DFT (r2SCAN) gives Mg₃Hf₅N₈ in R3̄m, rhombohedral a density of 9.96 g/cm³, an energy above competing phases of 20 meV/atom, a cohesive energy of 6.44 eV/atom and a states at Fermi level of 0.13 per eV per atom.
r²SCAN+rVV10 gives AgCuIn₂Te₄ in I4̄2m, tetragonal a density of 6.00 g/cm³, an energy above competing phases of 4 meV/atom and a cohesive energy of 3.15 eV/atom.